Simulation summary

| Crystal | Space group | Method | Bulk elastic modulus [GPa] |
|---|---|---|---|
| Pd4Mo4WV7 | I4mm | PET-MAD-S 1.6 (machine-learned potential) | 178 |
| Ga2ScY3Se6 | Cm | MACE-MPA-0 (machine-learned potential) | 54 |